## Cu3Al3SiSe8 (space group P-4)
DFT-PBEsol results
mean atomic volume: 21.8 Å3/atom

## K2CdGeSe4 (space group I-4, no. 82)
rMS-RPBEl results
mean atomic volume: 33.3 Å3/atom

## CaWS4 (space group I41/a)
vdW-DF2 results
mean atomic volume: 26.2 Å3/atom

## ZrPtAl (space group P-62m, no. 189)
SOGGA results
mean atomic volume: 17.3 Å3/atom